With r2SCAN meta-GGA, we obtain for the 90° Shockley partial in GaSb [F-43m] (Burgers vector 1/6⟨112⟩, line along ⟨110⟩, glide plane (111), core structure: glide set, with the single-period reconstruction, dipole array with cores 21 Å apart) (remark: not checked against measurements; the cell has little or no gap, so it may not be converged) a core energy (core radius b, mean of the Ga and Sb cores) of 0.130 eV/Å and a line energy (core, elastic and stacking fault parts, mean of the Ga and Sb cores) of 0.449 eV/Å.